TlMo3Te3 (space group P6_3/m, no. 176), r2SCAN-relaxed structure
functional: r2SCAN + spin-orbit coupling
remark: without dispersion, so weakly bound layers or chains may lie too far apart; its Fermi surface is small, so slight doping could change this greatly
v_F (Fermi-surface average): 6.28 ×10⁵ m/s